(0001) Fe3As surface (space group P63/mmc), 4.2 Å thin film / BEEF-vdW / net magnetization 1.9 μ_B/atom
MoNbSe2Te2 (space group P-6m2), Cl replacing Te (Cl_Te), on 1 of 8 sublattice sites / SCAN (remark: doubtful: the cells may differ in a second way, such as a distortion that only some of them made, so their differences needn't come from the stated change) / N(E) within ~0.4 eV of EF 0.358 states/eV per atom
Sb3AsSe6 (space group P21/m), sheet, 1 ML / r2SCAN+D3(BJ) / average electron effective mass 0.67 mₑ
Ca7Ba2Se3Te6 (space group Cm) / hybrid DFT (HSE06) / computed VBM–CBM gap 2.3 eV
CrNb (space group Pm-3m), neutral Cr vacancy (V_Cr), supercell size: 32 atoms / DFT (r2SCAN) / mean radial displacement of the defect's first coordination shell (positive outward) -0.056 Å / max. displacement of host atoms 0.056 Å
(11-20) PdLiKCl6 surface (space group P312), 6.3 Å thin film / HISS / computed minimum direct band gap 3.626 eV
AlGa6P3As4 (space group Cm), Pb replacing Ga (Pb_Ga) (site 3 of 6), on 1 of 18 sublattice sites / AM05 (remark: doubtful: it includes the strain energy of another functional's geometry) / energy of substitution 2.0 eV
AuPd2Si4 (space group R-3m) / r2SCAN+SOC / N(E) within ~0.2 eV of EF 0.276 states/eV per atom
AgLi2NaI4 (space group Aem2) / DFT (LDA) / formation energy from the elements -1.2 eV per atom
VMoNi8 (space group P4/m) / HISS / computed VBM–CBM gap 0.0 eV
Cs4Re6Se13 (space group C2/c), Os substituting for Re (site 2 of 3), 1 in 12 / DFT (r2SCAN) / total spin moment per cell 1 μ_B / max. atomic spin moment ms 0.286 μ_B
Zn4PdSc (space group F-43m), neutral Pd vacancy (V_Pd), 24-atom cell, chemical potentials of the pure elements / MACE-MPA-0 (machine-learned potential) / ΔEf 2.6 eV
Ga3In4Sr (space group P4/mmm), Li replacing Ga (Li_Ga) (5-fold site), on 1 of 12 sublattice sites / r2SCAN+SOC / N(E) within ~0.4 eV of EF 0.300 states/eV per atom
PbZrF6, (110) film, about 9 Å thick, with Br for the outermost F / hybrid DFT (HSE06) / computed VBM–CBM gap 4.6 eV
Mg4Pt5Al (space group P4/mmm) / hybrid DFT (HSE06) / computed VBM–CBM gap 0.0 eV
SnIn7Pt4Rh2 (space group Pm) / vdW-DF2 (remark: doubtful: it includes the strain energy of another functional's geometry) / ΔE_mix vs. R-3m RhPt2Sn4 and R-3m RhPt2In4 5.863 meV/atom
Al5GaN3P3 (space group P3m1), Ge replacing P (Ge_P) (next to 4 Al), on 1 of 12 sublattice sites / DFT (LDA) / computed energy of the lowest unoccupied state relative to the highest occupied state 0.000 eV
Ti3Pt (space group Pm-3n), Au substituting for Pt, 1 in 8 / hybrid DFT (HSE06) / N(E) within ~0.4 eV of EF 0.833 states/eV per atom
SnSe2 (space group R-3m), sheet, 2L / r2SCAN+D3(BJ) / cleavage energy 0.3 J/m^2
Li2TeCl6 (space group P-31m), sheet, 3 layers / HSE06+D3 / average nearest-neighbor distance 2.527 Å / z_max − z_min of the atomic positions 14.84 Å / average interlayer distance d 5.995 Å
wurtzite InAs (space group P63mc), Ir substituting for In, 1 in 18 / DFT (r2SCAN) / unit-cell parameter a 4.299 Å / unit-cell edge length c 7.052 Å / average distance from the dopant site to its 4 nearest neighbors 2.385 Å / volume change per atom -0.915 %
(10-10) Sn3Pb3S2Se4 surface (space group P-3m1), 10.9 Å thin film / HISS / computed minimum direct band gap 0.963 eV
Hf2TaNbC4 (space group I4/mmm) / DFT-PBEsol / N(E) within ~0.4 eV of EF 0.277 states/eV per atom
NaSr2RuO6 (space group P21/c), neutral Na-on-Ru antisite, 40-atom cell, from the pure elements / hybrid DFT (HSE06) (remark: doubtful: it includes the strain energy of another functional's geometry) / ΔEf 8.9 eV
YK2SbTe4 (space group P2/m), neutral Y vacancy (V_Y), supercell size: 32 atoms / DFT-PBEsol (remark: doubtful: the moment doesn't fit the electron count, so bands are partly filled on this k-mesh) / total spin moment per cell 2.308 μ_B / max. atomic spin moment ms 0.170 μ_B
Fe11Si5 (space group Pm-3m), Mn replacing Si (Mn_Si) (site 1 of 3), on 1 of 10 sublattice sites / DFT-PBEsol / unit-cell parameter a 5.510 Å / average distance from the dopant site to its 8 nearest neighbors 2.400 Å / volume change per atom 0.428 %
La2ZnVO6 (space group R-3), (11-20) surface, 5.6 Å film / PBEsol+SOC / net magnetization 0.1 μ_B/atom
PtSSe (space group C2/m), sheet, 2L / HSE06+D3 / E_vac − E_VBM 5.9 eV
Pt2ScSi2 (space group P4/nmm), Ni replacing Si (Ni_Si) (4-fold site), on 1 of 16 sublattice sites / DFT (r2SCAN) / unit-cell parameter a 3.949 Å / unit-cell edge length c 10.35 Å / average distance from the dopant site to its 4 nearest neighbors 2.487 Å / volume change per atom -0.113 %
Ru2IrCo4 (space group R3m) / DFT (r2SCAN) (remark: doubtful; without LO-TO splitting) / highest-frequency Γ mode without LO–TO splitting 267 cm⁻¹
Pd9Fe2Nb (space group P4/mmm), neutral B at an interstitial site (B_i), 48-atom cell, chemical potentials of the pure elements / SOGGA (remark: not the ground state; doubtful: it includes the strain energy of another functional's geometry) / ΔEf -0.1 eV
Ga7InP5As3 (space group Cm), neutral P vacancy (V_P) (site 5 of 5), 32-atom cell, chemical potentials of the pure elements / DFT (LDA) (remark: doubtful: it includes the strain energy of another functional's geometry) / ΔEf 3.3 eV